First-principles data

Compound & Symmetry & Functional & Result \\
\hline
RbPSeS$_2$ & Immm & r²SCAN+rVV10 & nearest-neighbour bond length d(P–S) 1.98 Å; nearest-neighbour bond length d(P–Se) 2.31 Å; nearest-neighbour bond length d(Rb–S) 3.50 Å \\
NiSbO2I & P21/m & r²SCAN+U+rVV10 & nearest-neighbour bond length d(Ni–O) 2.00 Å; nearest-neighbour bond length d(Sb–O) 2.03 Å; nearest-neighbour bond length d(Ni–I) 2.58 Å \\
Cs$_2$Ag$_2$ZrS$_4$ & C222 & r²SCAN+rVV10 & nearest-neighbour bond length d(Zr–S) 2.43 Å; nearest-neighbour bond length d(Ag–S) 2.58 Å; nearest-neighbour bond length d(Cs–S) 3.58 Å \\
CuScGeSe3 & Cmcm & DFT (r2SCAN) & nearest-neighbour bond length d(Cu–Se) 2.42 Å; nearest-neighbour bond length d(Sc–Se) 2.74 Å; nearest-neighbour bond length d(Cu–Ge) 2.77 Å \\
Zr$_2$Au$_3$Ga & Pmm2 & DFT (r2SCAN) & nearest-neighbour bond length d(Au–Ga) 2.58 Å; d$_{NN}$(Au–Au) 2.73 Å; nearest-neighbour bond length d(Zr–Au) 2.98 Å; d$_{NN}$(Zr–Zr) 3.00 Å \\
Hf$_3$Nb$_2$Ga$_3$ & P6$_3$/mcm & DFT (r2SCAN) & d$_{NN}$(Nb–Nb) 2.72 Å; nearest-neighbour bond length d(Hf–Ga) 2.74 Å \\
Mg$_9$In$_2$Ga & P4/mmm & DFT (r2SCAN) & nearest-neighbour bond length d(Mg–Ga) 3.05 Å; d$_{NN}$(Mg–Mg) 3.05 Å; nearest-neighbour bond length d(Mg–In) 3.12 Å \\
CaAl$_2$Ge$_2$ & P-3m1 & DFT (r2SCAN) & nearest-neighbour bond length d(Al–Ge) 2.53 Å; nearest-neighbour bond length d(Ca–Ge) 3.05 Å \\
β-zirconium(II) iodide & - & r²SCAN+rVV10 & nearest-neighbour bond length d(Zr–I) 2.90 Å \\
SrNiIrSn$_2$ & P4/nmm & DFT (r2SCAN) & nearest-neighbour bond length d(Ni–Sn) 2.56 Å; nearest-neighbour bond length d(Ir–Sn) 2.65 Å; nearest-neighbour bond length d(Sr–Ni) 3.38 Å \\
MgAl6O10 & Cm & DFT (r2SCAN) & nearest-neighbour bond length d(Al–O) 1.74 Å; nearest-neighbour bond length d(Mg–O) 1.86 Å \\
Co$_3$U$_2$O$_8$ & Pnnm & r²SCAN+U & nearest-neighbour bond length d(Co–O) 1.93 Å; nearest-neighbour bond length d(U–O) 1.99 Å \\
Sr2ZnO2IBr & I4mm & r²SCAN+rVV10 & nearest-neighbour bond length d(Zn–O) 2.05 Å; nearest-neighbour bond length d(Sr–O) 2.59 Å; nearest-neighbour bond length d(Zn–Br) 2.88 Å; nearest-neighbour bond length d(Zn–I) 3.33 Å \\
Pt$_6$SnGe & P4/mmm & DFT (r2SCAN) & nearest-neighbour bond length d(Pt–Ge) 2.77 Å; d$_{NN}$(Pt–Pt) 2.77 Å; nearest-neighbour bond length d(Pt–Sn) 2.82 Å \\
KLiZnP$_2$O$_7$ & Pmc2$_1$ & DFT (r2SCAN) & nearest-neighbour bond length d(P–O) 1.50 Å; nearest-neighbour bond length d(Li–O) 1.90 Å; nearest-neighbour bond length d(Zn–O) 1.93 Å; nearest-neighbour bond length d(K–O) 2.79 Å \\
Nb$_3$TeBr$_3$Cl$_4$ & P3m1 & r²SCAN+rVV10 & nearest-neighbour bond length d(Nb–Cl) 2.43 Å; nearest-neighbour bond length d(Nb–Br) 2.66 Å; nearest-neighbour bond length d(Nb–Te) 2.69 Å \\
Mg$_4$Ni$_5$Sb$_4$ & R3m & DFT (r2SCAN) & nearest-neighbour bond length d(Mg–Ni) 2.53 Å; nearest-neighbour bond length d(Ni–Sb) 2.56 Å \\
Ag$_2$TiF$_7$ & C2/c & DFT (r2SCAN) & nearest-neighbour bond length d(Ti–F) 1.88 Å; nearest-neighbour bond length d(Ag–F) 2.14 Å \\
Sc$_2$MgHfN & P4/mmm & DFT (r2SCAN) & nearest-neighbour bond length d(Hf–N) 2.23 Å; nearest-neighbour bond length d(Sc–N) 2.25 Å; nearest-neighbour bond length d(Sc–Mg) 3.16 Å \\
Y$_5$Cu$_2$Sb & I4/mcm & DFT (r2SCAN) & d$_{NN}$(Cu–Cu) 2.90 Å; nearest-neighbour bond length d(Y–Cu) 2.91 Å; nearest-neighbour bond length d(Y–Sb) 3.24 Å \\
ZnBiP$_{14}$ & Pnma & DFT (r2SCAN) & d$_{NN}$(P–P) 2.19 Å; nearest-neighbour bond length d(Zn–P) 2.42 Å; nearest-neighbour bond length d(Bi–P) 2.66 Å \\
Y$_4$NiB$_{14}$ & P4/mnc & DFT (r2SCAN) & d$_{NN}$(B–B) 1.67 Å; nearest-neighbour bond length d(Ni–B) 2.16 Å; nearest-neighbour bond length d(Y–B) 2.66 Å \\
LaCu$_4$Au$_8$ & I4/mmm & DFT (r2SCAN) & nearest-neighbour bond length d(Cu–Au) 2.65 Å; d$_{NN}$(Cu–Cu) 2.65 Å; nearest-neighbour bond length d(La–Au) 3.11 Å \\
Sc$_2$Ti$_2$O$_5$S$_2$ & I4/mmm & DFT (r2SCAN) & nearest-neighbour bond length d(Ti–O) 1.80 Å; nearest-neighbour bond length d(Sc–O) 2.33 Å; nearest-neighbour bond length d(Sc–S) 2.74 Å \\
Ca$_2$ScPaN$_4$ & P2/m & DFT (r2SCAN) & nearest-neighbour bond length d(Pa–N) 2.25 Å; nearest-neighbour bond length d(Sc–N) 2.28 Å; nearest-neighbour bond length d(Ca–N) 2.51 Å \\
AuSbI$_4$ & C2/c & r²SCAN+rVV10 & nearest-neighbour bond length d(Au–I) 2.56 Å; nearest-neighbour bond length d(Sb–I) 3.02 Å \\
EuB$_2$S$_4$ & P2$_1$/c & DFT (r2SCAN) & nearest-neighbour bond length d(B–S) 1.88 Å; nearest-neighbour bond length d(Eu–S) 2.93 Å \\
Sr$_4$MgGa$_3$ & Pmm2 & DFT (r2SCAN) & d$_{NN}$(Ga–Ga) 2.60 Å; nearest-neighbour bond length d(Mg–Ga) 2.77 Å; nearest-neighbour bond length d(Sr–Ga) 3.34 Å; nearest-neighbour bond length d(Sr–Mg) 3.52 Å \\
C15H9BrClF4IO3 & P-1 & r²SCAN+rVV10 & nearest-neighbour bond length d(H–Cl) 2.05 Å; nearest-neighbour bond length d(C–I) 2.12 Å \\
K$_3$Ge$_2$I$_7$ & I4/mmm & r²SCAN+rVV10 & nearest-neighbour bond length d(Ge–I) 2.88 Å; nearest-neighbour bond length d(K–I) 3.46 Å \\
Y$_5$Ru$_4$Sn & P4/mmm & DFT (r2SCAN) & nearest-neighbour bond length d(Y–Ru) 2.90 Å; nearest-neighbour bond length d(Y–Sn) 3.29 Å \\
MgPd2As & Pnma & DFT (r2SCAN) & nearest-neighbour bond length d(Pd–As) 2.46 Å; nearest-neighbour bond length d(Mg–Pd) 2.84 Å \\